Within r2SCAN meta-GGA, intermetallic YCuIn [P6₃/mmc] is found to have a formation energy of -0.44 eV/atom.

intermetallic EuMgPd [Pnma] was studied in r2SCAN meta-GGA, where its quadrupole coupling size (Mg) equals 0.976 MHz, its highest NQR line (Mg) equals 0.284 MHz, its field gradient Vzz (Pd) equals -6.19 ×10²¹ V/m², its field gradient's asymmetry (Pd) equals 0.59, its quadrupole coupling size (Pd) equals 98.8 MHz and its highest NQR line (Pd) equals 28.0 MHz.

Li2Tl2US4 [C2/m] was studied in r2SCAN meta-GGA, where its volume equals 23.6 Å³/atom.

Ta₃Al₃C (tantalum aluminum carbide) [Fd3̄m] was studied in r2SCAN meta-GGA, where its absorption of a small sphere in water (400 to 700 nm) equals 12 μm²/μm³ and its absorption of a small sphere in water (700 to 1350 nm) equals 4.3 μm²/μm³.

Within r²SCAN + spin-orbit coupling, HgB₂F₆ [C2/c] is found to have a valence spin splitting of 0.00 meV, a valence spin splitting coefficient α of 0.00 eV Å, a conduction spin splitting of 0.00 meV and a conduction spin splitting coefficient α of 0.00 eV Å.

Within r²SCAN+rVV10, Ba₃CeCrS₆ (barium cerium chromium sulfide) [R3̄c] is found to have a magnetic moment of 0.09 μB/atom.

ZrRu3Ga2 [P-3m1] was studied in r2SCAN meta-GGA, where its mean Bader basin volume (Zr) equals 11.7 Å³, its mean Bader basin volume (Ru) equals 17.4 Å³ and its mean Bader basin volume (Ga) equals 12.2 Å³.

BaSn₂O₃ (barium tin oxide) [C2/m] was studied in HSE06 hybrid DFT, where its theoretical band gap equals 0.67 eV.

CsMgScTe₃ (cesium magnesium scandium telluride) [Cmcm] was studied in r²SCAN+rVV10, where its formation energy equals -1.34 eV/atom.

ordered Ba₀.₅Ca₀.₅O₂ [P1̄] was studied in r²SCAN + spin-orbit coupling, where its valence spin splitting equals 0.00 meV, its valence spin splitting coefficient α equals 0.00 eV Å, its conduction spin splitting equals 0.00 meV and its conduction spin splitting coefficient α equals 0.00 eV Å.

ErCu4Au [F-43m] was studied in r2SCAN meta-GGA, where its states at the Fermi level per eV per atom of its element (Er 5d) equals 0.97, its states at the Fermi level per eV per atom of its element (Cu 3d) equals 0.18 and its states at the Fermi level per eV per atom of its element (Au 5d) equals 0.039.

Within r2SCAN meta-GGA, BaAgAu2Zn2 [P-3m1] is found to have an interband ε2 (0.5 eV) of 41, an interband ε2 (0.75 eV) of 44, an interband ε2 (1 eV) of 31, an interband ε2 (1.25 eV) of 30, an interband ε2 (1.5 eV) of 22 and an interband ε2 (2 eV) of 13.

Within r2SCAN meta-GGA, intermetallic ScZrZn₁₇ [R3m] is found to have a resistivity times mean free path along worst axis of 22.3 ×10⁻¹⁶ Ω m².

Sc₄MgSb₅ (scandium magnesium antimonide) [Immm] was studied in r²SCAN+rVV10, where its states at the Fermi level per eV per atom of its element (Sc 3d) equals 0.20, its states at the Fermi level per eV per atom of its element (Sb 5s) equals 0.007 and its states at the Fermi level per eV per atom of its element (Sb 5p) equals 0.36.

intermetallic HfTi₂Pd₂ [I4/mmm] was studied in r2SCAN meta-GGA, where its magnetic moment equals 0.06 μB/atom.

intermetallic Ca₂PdAg₆ [C2/m] was studied in r2SCAN meta-GGA, where its permittivity at 633 nm (ε1) equals -13 and its permittivity at 633 nm (ε2) equals 7.3.

Within r²SCAN+U, MgMnO₂ (magnesium manganese oxide) [R3̄m] is found to have a magnetic moment of 0.00 μB/atom.

intermetallic Hf₂CuGa₂ [C2/m] was studied in r2SCAN meta-GGA, where its formation energy equals -0.51 eV/atom.

ordered YSe₀.₅S₀.₅ [R3̄m] was studied in r2SCAN meta-GGA, where its interband ε2 (3 eV) equals 2.1 and its interband ε2 (5 eV) equals 5.6.

Li₂NiGaO₄ (lithium nickel gallium oxide) [P2/m] was studied in r²SCAN+U, where its nearest neighbours (Ni–O) equals 1.91 Å, its nearest neighbours (Ga–O) equals 1.96 Å and its nearest neighbours (Li–O) equals 2.08 Å.

Tl2SrUSe4 [P2/m] was studied in r²SCAN+rVV10, where its electron effective mass equals 2.50 m_e.

Within r2SCAN meta-GGA, U₂SbO₂ [I4/mmm] is found to have a field gradient Vzz (Sb) of -2.20 ×10²¹ V/m², a field gradient's asymmetry (Sb) of 0.79, a quadrupole coupling size (Sb) of 28.9 MHz, a highest NQR line (Sb) of 7.93 MHz, a field gradient Vzz (O) of -0.47 ×10²¹ V/m² and a field gradient's asymmetry (O) of 0.11.

Ga5P3Se3 [Pmm2] was studied in r2SCAN meta-GGA, where its elastic constant (C44) equals 42.1 GPa, its elastic constant (C55) equals 50.9 GPa and its elastic constant (C66) equals 19.0 GPa.

ZnCrY₂As₂O₂ [P4̄m2] was studied in r2SCAN meta-GGA, where its width of hyperbolic range equals 0.00 eV and its mean interband ε2 from 800 to 2500 nm equals 6.4.